CsFe2As2 in I4/mmm, no. 139; r2SCAN meta-GGA (remark: doubtful); formation energy: -0.2 eV per atom
Zn2Ga2S2Se3 in P-3m1; DFT-LDA; electron effective mass m*: 0.11 m0
Ba2NiPtRu2Ge4 in P-4m2, no. 115, (001)-plane biaxial strain: +0.75%; GGA-PBEsol (remark: doubtful); strain energy Es: 0.912 meV per atom
Ir5Ni in Amm2, no. 38; GGA-PBEsol; V/N: 14 Å³/atom
Ga2BiSb in P-4m2, no. 115, P-4m2 ordering, 17% unlike pairs; r2SCAN meta-GGA; a-axis lattice constant: 4.418 Å; lattice constant c: 24.93 Å; mass density: 6.417 g cm⁻³; nearest-neighbor distance averaged over all atoms: 2.699 Å
MgBe2Zn2S5 in R3m, no. 160, (10-10)-plane biaxial strain: -2%; GAM; V/N: 18 Å³/atom
c-hafnium(IV) nitride, -1.2% [111] uniaxial strain; GLLB-SC; electron effective mass m*: 0.44 m0
C6H20Cl2N2O10 in C2/c, no. 15; PBEsol+D3(BJ); theoretical energy gap: 5.5 eV
zinc-blende GaN in F-43m, +1.6% uniaxial strain along [110], other dimensions held; mTASK; mh* (harmonic average over directions): 0.386 m0; vs measured: unstrained GaN (hexagonal, P63mc): hole mass = 0.6 m_e (298 K)
SnIBr2 in C2/m; r²SCAN+D3(BJ); V/N: 43 Å³/atom
Y3Au2Ag3 in P-62m, no. 189, +3% [11-20] uniaxial strain; MS-PBEl; DOS within ~0.2 eV of EF: 0.541 states/eV per atom
SrN6 in P21/m, no. 11, +1.5% [100] uniaxial strain; HSE06 hybrid DFT; energy at which optical absorption first reaches 10 per micrometre: 5.619 eV; R(589 nm): 10.09 %; n(589 nm): 1.931; imaginary refractive index (589 nm): 0.000; n(193 nm): 3.194; imaginary refractive index (193 nm): 1.488
rocksalt cadmium(II) oxide, (001)-plane biaxial strain: -1%; vdW-DF3-opt1; DOS within ~0.2 eV of EF: 0.190 states/eV per atom; mean Fermi velocity ⟨vF⟩: 2.309 10⁵ m/s
Zn6Te5S in I222, no. 23; r2SCAN meta-GGA; formation energy: -0.4 eV per atom
FeIr4In3 in P4/mmm, no. 123; GGA-PBEsol; elastic modulus C13: 193.0 GPa; elastic modulus C33: 263.4 GPa; elastic modulus C44: 95.38 GPa; maximum spin magnetic moment on a single atom: 3.204 μB; Poisson's ratio (Voigt–Reuss–Hill average): 0.347; polycrystalline longitudinal sound velocity: 4.486 km/s
ordered Hf2.5Zr0.5CP in Amm2, no. 38, (100)-plane biaxial strain: -1.5%; HSE06 hybrid DFT; DOS within ~0.2 eV of EF: 0.263 states/eV per atom; strain energy Es: 8.072 meV per atom; mean in-plane stress σ∥ (positive = tensile): -5.554 GPa
Sc4TiCd5 in P4/mmm, no. 123, (110)-plane biaxial strain: -1%; r2SCAN meta-GGA; net magnetic moment μ: 0.2 μB/atom
β1-Cu3Al in Fm-3m, +0.5% uniaxial strain along [111]; EAM (force field); strain energy Es: 0.205 meV per atom; σ (uniaxial, tension positive): 1.118 GPa
LaCu2Ga in P63/mmc; GGA-PBEsol; formation energy: -0.3 eV per atom
NbWIr6 in P-6m2, no. 187; PET-OMAD-S (machine-learned potential); V/N: 14 Å³/atom
RbCuAg2Se2 in C2/m, no. 12; GGA-PBEsol; bulk modulus B0: 15 GPa
Ba2TlSbO6 in R-3, no. 148; mTASK (remark: doubtful); mh* (harmonic average over directions): 0.808 m0
chalcopyrite copper aluminum sulfide, (110)-plane biaxial strain: +1%; HSE06 hybrid DFT; energy at which optical absorption first reaches 10 per micrometre: 4.125 eV; R(589 nm): 17.81 %; n(589 nm): 2.460; imaginary refractive index (589 nm): 0.000; n(193 nm): 2.337; imaginary refractive index (193 nm): 0.984; vs measured: unstrained CuAlS2 (chalcopyrite, I-42d): refractive index = 2.4
CrGeF4 in C2/c; r2SCAN meta-GGA (remark: not the ground state); net magnetic moment μ: 0.7 μB/atom
BaHfP2 in R-3m, no. 166; HSE06 hybrid DFT; V/N: 24 Å³/atom
bromine pentafluoride in Cmc21, no. 36; GLLB-SC; theoretical minimum vertical band gap: 6.308 eV
RhSn2 in Cmce, no. 64, +2% [100] uniaxial strain; OFR2 (remark: doubtful: the average over energy may be far from the value at the Fermi level itself, and can even change the other way); DOS within ~0.4 eV of EF: 0.379 states/eV per atom
Li3BiO4 in I-43m, no. 217; HSE06 hybrid DFT; energy at which optical absorption first reaches 10 per micrometre: 3.564 eV; R(589 nm): 11.25 %; n(589 nm): 2.010; imaginary refractive index (589 nm): 0.000; n(193 nm): 1.696; imaginary refractive index (193 nm): 0.434
CH8N4O4Te in P-1, no. 2, (100)-plane biaxial strain: -1%; RS-DDH; theoretical energy gap: 6.1 eV
SnGeS3 in P-31m; rMS-RPBEl (remark: doubtful: it includes the strain energy of another functional's geometry); formation energy: -0.2 eV per atom
Ir8Ge in I4/mmm, no. 139, (110)-plane biaxial strain: +2%; GGA-PBEsol; V/N: 14 Å³/atom
MoNi5 in Cmmm, no. 65; SevenNet-0 (machine-learned potential); Hill-averaged shear modulus GH: 65.35 GPa; Young's modulus E in the Hill approximation: 178.9 GPa; Poisson's ratio (Voigt–Reuss–Hill average): 0.369; polycrystalline longitudinal sound velocity: 5.808 km/s; transverse wave speed cT in a polycrystalline solid: 2.646 km/s; Debye temperature from elastic constants: 392.9 K